PBE0-1/3 gives LaAg₂Au₂In (Imm2, No. 44) (remark: doubtful: it includes the strain energy of another functional's geometry) a mixing enthalpy with respect to F4̄3m LaAg₄In and F4̄3m LaAu₄In of -27.44 meV per atom.